{"compound": "Cd3S2Te", "space_group": "I-4m2", "method": "PBEsol", "volume [Å³/atom]": 27.7}
{"compound": "cubic rubidium magnesium mercury fluoride Rb2MgHgF6", "space_group": "Fm-3m, cubic", "method": "PBEsol", "static dielectric constant": 9.8}
{"compound": "tetragonal yttrium rhodium silicide YRhSi", "space_group": "P4/nmm, tetragonal", "method": "PBEsol", "density of states within about 0.2 eV of the Fermi level [states/eV per atom]": 0.643, "shear modulus (Hill average) [GPa]": 69.98, "Young's modulus (Hill average) [GPa]": 175.4, "elastic constant C11 [GPa]": 217.8, "elastic constant C12 [GPa]": 93.35, "elastic constant C13 [GPa]": 79.38}
{"compound": "Rb3PTe4", "space_group": "I-43m", "method": "PBEsol", "hole mass (harmonic mean over directions) [m_e]": 0.987, "elastic constant C11 [GPa]": 22.39, "elastic constant C12 [GPa]": 5.38, "elastic constant C44 [GPa]": -2.57}
{"compound": "tetragonal Zr-Ir-Ga compound Zr4IrGa", "space_group": "I422, tetragonal", "method": "r2SCAN", "density [g/cm³]": 8.652, "mean distance to the nearest neighbour [Å]": 2.800, "lattice constant a [Å]": 6.667, "lattice constant c [Å]": 5.414, "mean distance from the Ir site to its 10 nearest neighbours [Å]": 2.819}
{"compound": "tetragonal ZnNaAsO4", "space_group": "I-4, tetragonal", "method": "SCAN", "calculated band gap [eV]": 3.59}
{"compound": "orthorhombic Zr-Ta-Al compound Zr4TaAl", "space_group": "Amm2, orthorhombic", "method": "PET-MAD-S 1.6 (machine-learned potential)", "remark": "doubtful: the cell and its end members may not have kept one structure", "energy of mixing from Ta5Al and Zr5Al in the Cmmm structure [meV/atom]": 54.32}
{"compound": "trigonal barium aluminum indium oxide Ba2Al3InO8", "space_group": "P3, trigonal", "method": "r2SCAN", "calculated band gap [eV]": 3.45}
{"compound": "rhombohedral ZnCdSSe", "space_group": "R3m, rhombohedral", "system": "uniaxial strain ∥ [0001]: -1.5%", "method": "PET-MAD-S 1.6 (machine-learned potential)", "volume [Å³/atom]": 23.8}
{"compound": "tetragonal zirconium titanium silicide ZrTiSi", "space_group": "I4/mmm, tetragonal", "system": "+1.2% biaxial strain parallel to (001)", "method": "HSE06", "calculated band gap [eV]": 0.00}
{"compound": "orthorhombic In2CdSc3La3Mg3", "space_group": "Imm2, orthorhombic", "method": "r2SCAN", "volume [Å³/atom]": 26.7}
{"compound": "hexagonal scandium nickel boride ScNi3B2", "space_group": "P6/mmm, hexagonal", "method": "vdW-DF-cx", "density of states within about 0.4 eV of the Fermi level [states/eV per atom]": 0.597}
{"compound": "monoclinic RbO3Cl", "space_group": "P21/m, monoclinic", "method": "PBEsol", "shear modulus (Hill average) [GPa]": 7.25, "Young's modulus (Hill average) [GPa]": 18.52, "Poisson's ratio (Hill average)": 0.278, "longitudinal speed of sound in a polycrystal [km/s]": 2.846, "transverse speed of sound in a polycrystal [km/s]": 1.578}
{"compound": "zincblende AlP", "space_group": "F-43m, cubic", "system": "-0.5% biaxial strain parallel to (110)", "method": "PBEsol", "calculated smallest direct gap [eV]": 3.155, "lab value": "unstrained AlP (zincblende, F-43m): smallest direct gap 3.62 eV (300 K, excitonic gap, photoluminescence)"}
{"compound": "tetragonal chromium tin germanide CrSnGe", "space_group": "I4mm, tetragonal", "method": "LDA", "calculated band gap [eV]": 0.00}
{"compound": "tetragonal potassium cadmium tin sulfide K2CdSnS4", "space_group": "I-42m, tetragonal", "system": "+0.5% biaxial strain parallel to (110)", "method": "HSE06", "calculated band gap [eV]": 3.18, "lab value": "unstrained K2CdSnS4 (monoclinic): band gap 2.2 eV"}
{"compound": "hexagonal Zr4N2SbS", "space_group": "P-6m2, hexagonal", "method": "r²SCAN-L", "density of states within about 0.2 eV of the Fermi level [states/eV per atom]": 0.352}
{"compound": "monoclinic strontium cadmium oxide SrCd5O6", "space_group": "C2/m, monoclinic", "method": "PBEsol", "volume [Å³/atom]": 13.5}
{"compound": "tetragonal calcium magnesium sulfide CaMgS2", "space_group": "P4/mmm, tetragonal", "system": "+2.4% biaxial strain parallel to (001)", "method": "PBEsol", "energy relative to the unstrained cell [meV/atom]": 10.59, "mean in-plane stress, positive in tension [GPa]": 3.320}
{"compound": "tetragonal titanium tantalum antimonide Ti2TaSb", "space_group": "P4/mmm, tetragonal", "method": "MS-PBEl", "density of states within about 0.2 eV of the Fermi level [states/eV per atom]": 0.728, "mean Fermi velocity [10⁵ m/s]": 3.455}
{"compound": "CaPb2SnTe4", "space_group": "P2/m", "system": "-1.2% uniaxial strain along [001]", "method": "DD-r²SCANH", "calculated smallest direct gap [eV]": 0.886}
{"compound": "orthorhombic B4PAsSb2", "space_group": "Amm2, orthorhombic", "method": "WC", "remark": "doubtful: it includes the strain energy of another functional's geometry", "formation energy [eV/atom]": 0.16}
{"compound": "trigonal Y2CN2O2", "space_group": "P-3m1, trigonal", "system": "under +4.5% shear between [11-20] and [1-100]", "method": "PBEsol", "static dielectric constant": 11.5}
{"compound": "tetragonal Fe-Pt-Cu compound FePtCu2", "space_group": "P4mm, tetragonal", "system": "with the lattice vectors of FeNiCu2", "method": "PBEsol", "net magnetic moment [μB/atom]": 0.64}
{"compound": "triclinic Ga2CdS3Se", "space_group": "P1, triclinic", "method": "r²SCAN+rVV10", "formation energy [eV/atom]": -0.86}
{"compound": "η-Sn4Au", "space_group": "Ccce, orthorhombic", "system": "uniaxial strain ∥ [001]: -0.8%", "method": "PET-OMat-S (machine-learned potential)", "lowest optical phonon at the zone centre (negative if imaginary) [cm⁻¹]": 32.16}
{"compound": "monoclinic Fr6H2BrCl3", "space_group": "Cm, monoclinic", "system": "+1.5% biaxial strain parallel to (100)", "method": "r2SCAN", "lowest optical phonon at the zone centre (negative if imaginary) [cm⁻¹]": 20.69, "mean electronic relative permittivity": 2.604, "long-wavelength refractive index (mean over directions)": 1.614}
{"compound": "orthorhombic Ga3Rh3WV2Ti3", "space_group": "Imm2, orthorhombic", "method": "HSE06", "density of states within about 0.4 eV of the Fermi level [states/eV per atom]": 0.201, "spin polarisation near the Fermi level [%]": -71.20, "largest spin moment on one atom [μB]": 2.624, "energy of mixing from TiVRhGa and TiWRhGa in the F-43m structure [meV/atom]": -23.10}
{"compound": "trigonal titanium zirconium carbide TiZrC", "space_group": "P3m1, trigonal", "method": "PBEsol", "formation energy [eV/atom]": -0.61}
{"compound": "ScZrSnC", "space_group": "P-3m1", "method": "r²SCAN-L", "volume [Å³/atom]": 18.2}
{"compound": "Zn2InNO2", "space_group": "Cmc21", "method": "PET-OMat-S (machine-learned potential)", "shear modulus (Hill average) [GPa]": 44.95, "Young's modulus (Hill average) [GPa]": 119.9, "Poisson's ratio (Hill average)": 0.334, "longitudinal speed of sound in a polycrystal [km/s]": 5.518, "transverse speed of sound in a polycrystal [km/s]": 2.756, "elastic Debye temperature [K]": 385.3}
{"compound": "trigonal InAl2As2Bi", "space_group": "P3m1, trigonal", "method": "SevenNet-0 (machine-learned potential)", "volume [Å³/atom]": 28.7}